{"compound": "reaction MoOCl4(g) + 2 NH3(g) → Mo(s) + N2(g) + 4 HCl(g) + H2O(g)", "method": "r2SCAN+rVV10//rev-vdW-DF2", "remark": "this method missed its lab check, putting depositions too far uphill", "electronic reaction energy [eV]": 2.68, "reaction free energy with each gas at 1 bar (200 °C) [eV]": 0.33, "reaction free energy with each gas at 1 bar (300 °C) [eV]": -0.07, "reaction free energy with each gas at 1 bar (400 °C) [eV]": -0.47}
{"compound": "amorphous oxide of In and Zn in the atomic ratio 1:3", "system": "O atom (bonded to 2 In and 2 Zn at 2.01 to 2.13 Å), quenched sample no. 3, free of defects", "method": "r2SCAN with semicore states", "remark": "such values missed their lab check; a learned potential made the glass", "quadrupole coupling C_Q of ¹⁷O [MHz]": 2.94}
{"compound": "the gas-phase abstraction SnCl4 + CH3 → SnCl3 + CH3Cl", "method": "transition-state theory with Eckart tunneling on r2SCAN-D4//ωB97X-D3(BJ)", "log10 of the rate constant in cm³ molecule⁻¹ s⁻¹ (100 °C, high-pressure limit)": -16.0, "log10 of the rate constant in cm³ molecule⁻¹ s⁻¹ (200 °C, high-pressure limit)": -15.2, "log10 of the rate constant in cm³ molecule⁻¹ s⁻¹ (300 °C, high-pressure limit)": -14.7, "log10 of the rate constant in cm³ molecule⁻¹ s⁻¹ (400 °C, high-pressure limit)": -14.4}
{"compound": "reaction Rh(acac)(CO)2* → Rh(CO)2* + acac* on Si-terminated MnP-type RhSi(011) (axes b < a < c)", "system": "acac: acetylacetonate", "method": "RPBE//rev-vdW-DF2", "remark": "the top lies below the separated reactants or products", "activation barrier from the adsorbed reactant [eV]": -0.02, "energy of the transition state relative to the gas-phase reactant [eV]": -0.93}
{"compound": "pristine (111) facet of Cu", "system": "ordered monolayer of the thiol C11H24S (R-SH → RS* + ½ H2, R = undecyl), areal density 3.64 nm⁻², 1-molecule supercell", "method": "BEEF-vdW on rev-vdW-DF2 geometries", "remark": "this kind of calculation missed its lab check; without the metal adatoms that real thiolates bind; such changes were mostly too negative", "change in work function on coating [eV]": -0.88}
{"compound": "ferroelectric LiNbO₃", "system": "Mgᵢ", "method": "r2SCAN with HSE06 band edges + a polaron self-interaction correction", "remark": "a lower state may be missing; the guest may have taken a host atom's site", "zero phonon line (hole capture at charge +1) [eV]": 4.41, "relaxation energy (hole capture at charge +1) [eV]": 0.59, "mean phonon energy (hole capture at charge +1) [meV]": 81, "lower bound on the Huang Rhys factor (hole capture at charge +1)": 7.3, "classical barrier to nonradiative capture (hole capture at charge +1) [eV]": 6.14, "emission width at 300 K (hole capture at charge +1) [eV]": 0.54}
{"compound": "the transition state of the gas-phase reaction Al(CH3CH(CH3)O)(CH3)2 + Si(OH)(NH2)3 → Al(CH3CH(CH3)O)(OSi(NH2)3)(CH3) + CH4", "system": "singlet path; second reactant: a molecular model of a silanol on nitride; surface modeled: silicon nitride", "method": "ωB97X-D3(BJ)", "Al-C distance (breaking bond) [Å]": 2.11, "Al-C Mayer bond order (breaking bond)": 0.70, "H-O distance (breaking bond) [Å]": 1.20, "H-O Mayer bond order (breaking bond)": 0.41, "Al-O distance (forming bond) [Å]": 1.84, "Al-O Mayer bond order (forming bond)": 0.69}
{"compound": "rearranged bare monoclinic HfO₂(001) after replacement of 2.8 O/nm² with 2 Cl each", "system": "surface unit cell of 1.05 nm²", "method": "HSE06//r2SCAN+rVV10", "remark": "a rebuilt layer, which a real surface needn't reach", "highest occupied level of the slab's upper half (relative to vacuum) [eV]": -8.70, "lowest unoccupied level of the slab's upper half (relative to vacuum) [eV]": -3.07}
{"compound": "6-atom nickel cluster supported on bare β-Si₃N₄(0001)", "system": "no reaction with the surface", "method": "DFT (PBEsol)", "remark": "the same calculation in r2SCAN+rVV10 missed its lab check; the surface is metastable, as it has a lower form", "energy of the heaped or upright form less the flat-lying form [eV]": 0.77}
{"compound": "the reaction Cu(hfac)(vtms)* → Cu(CF3C(O)CC(CF3)O)(vtms)* + H* on Al-terminated θ-CuAl2(001) precovered with 15.9 Al per nm²", "system": "1.83 nm² cell, hfac: hexafluoroacetylacetonate, vtms: vinyltrimethylsilane, SiC5H12", "method": "harmonic transition-state theory on r2SCAN+rVV10//rev-vdW-DF2", "remark": "the same calculation in rev-vdW-DF2 missed its lab check on clean surfaces' barriers; the barrier may be far too high, as the path may not begin at the reactant's lowest pose; may be too fast, as any rise to the separated fragments isn't counted", "log10 of the reaction probability per collision from the gas (300 °C)": -0.4}
{"compound": "NiAl", "space_group": "Pm-3m", "system": "dissolved Si, rich limits set by the pure elements or spontaneous vacancies, ignoring other compounds", "method": "RPBE on r2SCAN geometries", "remark": "the same calculation in r2SCAN missed its lab check; this route is in doubt", "equilibrium activation energy of diffusion by Ni vacancies, from its most stable site (Ni-rich) [eV]": 5.62, "equilibrium activation energy of diffusion by Al vacancies, from its most stable site (Ni-rich) [eV]": 2.39, "equilibrium activation energy of diffusion by Ni vacancies, from its most stable site (Al-rich) [eV]": 2.50, "equilibrium activation energy of diffusion by Al vacancies, from its most stable site (Al-rich) [eV]": 3.43}
{"compound": "12.5 cat.% Y-doped monoclinic (P21/c) HfO₂ with charge-compensating vacancies on 3.12% of the oxygen sites and the dopants filling consecutive cation planes perpendicular to the c axis of the polar phase", "system": "no external stress, supercell composition Hf₂₈Y₄O₆₂", "method": "DFT (r2SCAN)", "remark": "not checked against measurements", "mean optical permittivity": 4.44}
{"compound": "bare Ru(0001) versus amorphous InGaZnO4 with 6.9 OH per nm²", "system": "initial uptake of tricarbonyl(trimethylenemethane)ruthenium with no inhibitor, precursor at 10 Pa", "method": "transition-state theory on r2SCAN+rVV10 (no better than guessing on published processes)", "remark": "this method missed its lab check on sticking probabilities; first steps on ideal surfaces, not a film's selectivity; one patch of a glass that a learned potential made; the limits are for a further step that takes 1 s or no time; the slab has a lower form; this approach missed its lab check on selectivity; uptake on InGaZnO4 may be too low; uptake on Ru(0001) may be too high", "lower limit of log10 of the uptake rate on Ru(0001) over that on InGaZnO4 (250 °C)": 8.3, "lower limit of log10 of the uptake rate on Ru(0001) over that on InGaZnO4 (350 °C)": 7.7, "upper limit of log10 of the uptake rate on Ru(0001) over that on InGaZnO4 (250 °C)": 11.3, "upper limit of log10 of the uptake rate on Ru(0001) over that on InGaZnO4 (350 °C)": 10.6}
{"compound": "amorphous SiO2 with 4.1 OH per nm²", "system": "MoOCl4 adsorbed on a full inhibitor layer of butylphosphonic acid (bound by BuPO3H2 + OH* → PC4H10O3* + H2O; 3.4 per nm²), 1.45 nm² cell, gas at 10 Pa", "method": "transition-state theory on optB88-vdW//r2SCAN+rVV10", "remark": "not checked against measurements; one patch of a glass that a learned potential made; the slab has a lower form; with estimated vibrations", "log10 of the equilibrium fractional coverage by the intact molecule, ignoring reactions (400 °C)": -6.8}
{"compound": "ZnInGaO4", "space_group": "R3m", "system": "H on O's site, ordered model, (1 Ga + 3 Zn)-coordinated O site, charge +1, no free-carrier scattering, 1e20 defects/cm³", "method": "HSE06 (partly with r2SCAN force constants) + T-matrix and Boltzmann transport", "remark": "the same calculation in r2SCAN missed its lab check on dopants that give free carriers; the defect's scattering is probably a little low; the real, disordered material conducts heat much less well", "lattice thermal conductivity at 300 K (perpendicular to c) [W/(m K)]": 22.7, "lattice thermal conductivity at 300 K (along c) [W/(m K)]": 17.0}
{"compound": "junction between (0001)-oriented hcp Ru and (111)-oriented fcc Rh", "system": "listed bottom to top, strain ≤ 0.3%, close-packed rows parallel", "method": "DFT (r2SCAN)", "remark": "an idealized interface", "interlayer spacing (between the lower Ru and the upper Rh) [Å]": 2.16, "shortest Ru-Rh distance (between the lower Ru and the upper Rh) [Å]": 2.66}
{"compound": "rutile GeO₂", "space_group": "P4₂/mnm, no. 136", "system": "nearest-neighbor N_O–Hᵢ pair, +1 charge state, S = 1/2, symmetry close to Cs", "method": "hybrid DFT (HSE06)", "net spin on all the Ge atoms [electrons]": -0.02, "net spin on all the H atoms [electrons]": 0.00, "net spin on all the N atoms [electrons]": 0.90, "net spin on all the O atoms [electrons]": 0.13}
{"compound": "InMe3 adsorbed on Ru(0001), with a quarter layer of O in hcp hollows (2×2)", "system": "coverage 0.99 per nm², reacted: split into InCH3 (on Ru) and 2 × CH3 (on Ru), 2 In-C bonds opened", "method": "r2SCAN+rVV10", "remark": "not checked against measurements; other products may be lower", "reactive adsorption energy from the gas (negative if exothermic) [eV]": -2.93}
{"compound": "interstitial H near the interface of monoclinic ZrO2(001) on amorphous SiO2", "system": "0.9 Å into the amorphous SiO2 from interface 1, bonded to 1 O at charge +1, bonded to 1 Si at charge -1, Fermi level at the VBM of monoclinic ZrO2, against H2 molecules", "method": "HISS", "remark": "one site in one model; its depth differs with its charge; not checked against measurements", "formation energy (charge +1) [eV]": -4.73}
{"compound": "Pt(111) with a terrace F coverage of 0.9 nm⁻²", "system": "etch step *PtF4 + *F → PtF5(g) (the Pt is an adatom, and takes F from the terrace), surface unit cell of 1.07 nm²", "method": "rev-vdW-DF2//r2SCAN+rVV10", "remark": "not checked against measurements; its electronic state is in doubt; the open-shell product is less sure", "desorption energy of the gaseous product [eV]": 3.43}
{"compound": "ZnO (P63mc) with B on 6.25% of the Zn sites (2.6×10²¹ cm⁻³)", "system": "periodic array of neutral dopants, at the undoped r2SCAN lattice, no spin-orbit coupling", "method": "TASK on r2SCAN geometries", "remark": "the same calculation in HSE06 missed its lab check", "theoretical change in the band gap (undoped host with as many electrons in jellium) [eV]": -0.145, "rise of the absorption edge (undoped host with as many electrons in jellium) [eV]": 1.833, "optical effective mass (undoped host with as many electrons in jellium) [m_e]": 0.556, "unscreened plasma energy (undoped host with as many electrons in jellium) [eV]": 2.56}
{"compound": "P on the W site at the (114)[11̄0] symmetric tilt grain boundary in C11b WSi₂", "system": "areal solute density 1/0.82 nm⁻²", "method": "DFT (r2SCAN)", "remark": "not checked against measurements", "segregation energy from a substitutional site in bulk WSi2 (negative if bound) (most stable site) [eV]": -2.54}
{"compound": "short-circuited Ag/PbTiO₃/Ag heterostructure (tetragonal P4mm film, all layers (001)-oriented)", "system": "17 cation planes thick, ending in TiO2, fcc Ag strained to fit the film, abrupt single-domain model", "method": "r2SCAN+rVV10", "remark": "this method missed its lab check; the electrode is strained by up to 5.0%; carriers spilled into the film in r2SCAN+rVV10, so barriers and fields reflect a pinned band edge, not the interface; includes any change in the interface's bonding", "change in the electron barrier on polarization switching (pointing away from the electrode minus toward it) [eV]": 1.19, "change in the electron barrier on polarization switching (pointing away from the electrode minus toward it, scaled to a thick film) [eV]": 1.83, "effective screening length [Å]": 0.088}
{"compound": "β-MoSi₂", "space_group": "P6₂22, no. 180", "system": "As_Si, chemical potentials referenced to the elemental phases", "method": "r2SCAN with HSE06 band edges", "remark": "an unsure finite-size correction; not checked against measurements", "formation energy with Fermi level in mid gap [eV]": 1.63, "most stable charge with Fermi level in mid gap [e]": 1}